PBEsol on r2SCAN+rVV10 geometries predicts that a coherent, periodic multilayer of rock-salt-type MgO and BeO with layers parallel to (110) (2:2 cation-layer sequence, relaxed to zero stress, P1, a_pc ≤ b_pc) (remark: not checked against measurements; the rock-salt cell is probably only metastable) has an a-axis Born effective charge averaged over the Mg atoms of 2.01 e, a mean magnesium dynamical effective charge along the b axis of 2.01 e, a mean magnesium Born dynamical charge along c of 2.04 e, an a-axis Born effective charge averaged over the Be atoms of 1.82 e, a mean beryllium dynamical effective charge along the b axis of 1.80 e and a mean beryllium Born dynamical charge along c of 1.67 e.
PBEsol on r2SCAN+rVV10 geometries predicts that rutile-type TiO2 with 1 Mg and 2 Sb substituted on the Ti sublattice per 8-formula-unit cell (minimum-energy arrangement among those tried, cell and ions relaxed to zero stress, Imm2, a ≤ b along the undistorted rutile axes) (remark: not checked against measurements) has an a-axis Born effective charge averaged over the Mg atoms of 2.35 e, a mean magnesium dynamical effective charge along the b axis of 2.35 e, a mean magnesium Born dynamical charge along c of 2.67 e, an a-axis Born effective charge averaged over the O atoms of -2.57 e, a mean oxygen dynamical effective charge along the b axis of -2.57 e and a mean oxygen Born dynamical charge along c of -2.85 e.
PBEsol on r2SCAN+rVV10 geometries predicts that rutile TiO2 with 1 Ti replaced by Mg and 1 oxygen vacancy in a supercell of 8 formula units (film orientation: (001), biaxial strain: 0%, space group: Cm, configuration: lowest in energy found, axes: ideal rutile cell with a ≤ b) (remark: not checked against measurements) has an a-axis Born effective charge averaged over the Mg atoms of 2.36 e, a mean magnesium dynamical effective charge along the b axis of 2.36 e, a mean magnesium Born dynamical charge along c of 2.37 e, an a-axis Born effective charge averaged over the Ti atoms of 5.50 e, a mean titanium dynamical effective charge along the b axis of 5.50 e and a mean titanium Born dynamical charge along c of 6.42 e.
PBEsol on r2SCAN+rVV10 geometries predicts that a perovskite CaTiO3 supercell of 8 formula units with 1 Ti replaced by Mg and 1 O removed (zero-stress geometry in P1, lowest-energy atomic arrangement found, axes chosen so that a_pc ≤ b_pc ≤ c_pc) (remark: not checked against measurements) has an a-axis Born effective charge averaged over the Mg atoms of 2.70 e, a mean magnesium dynamical effective charge along the b axis of 1.89 e, a mean magnesium Born dynamical charge along c of 2.74 e, an a-axis Born effective charge averaged over the O atoms of -2.89 e, a mean oxygen dynamical effective charge along the b axis of -2.84 e and a mean oxygen Born dynamical charge along c of -2.88 e.
PBEsol on r2SCAN+rVV10 geometries predicts that the rock-salt phase of MgO ((001) epilayer on TiN with no strain relaxation, I4/mmm structure, pseudocubic coordinates with a ≤ b) (remark: not checked against measurements; functionals give different space groups) has an a-axis Born effective charge averaged over the Mg atoms of 1.97 e, a mean magnesium dynamical effective charge along the b axis of 1.97 e, a mean magnesium Born dynamical charge along c of 1.96 e, an a-axis Born effective charge averaged over the O atoms of -1.97 e, a mean oxygen dynamical effective charge along the b axis of -1.97 e and a mean oxygen Born dynamical charge along c of -1.96 e.
PBEsol on r2SCAN+rVV10 geometries gives rutile TiO2 with 1 Ti replaced by Mg and 1 oxygen vacancy in a supercell of 8 formula units ((101) film strained to lattice-match RuO2, minimum-energy configuration among those sampled, P1 space group, ideal rutile coordinate system) (remark: not checked against measurements; for one orientation of the dopants) an a-axis Born effective charge averaged over the Mg atoms of 2.39 e, a mean magnesium dynamical effective charge along the b axis of 2.35 e, a mean magnesium Born dynamical charge along c of 2.37 e, an a-axis Born effective charge averaged over the Ti atoms of 5.71 e, a mean titanium dynamical effective charge along the b axis of 5.50 e and a mean titanium Born dynamical charge along c of 6.42 e.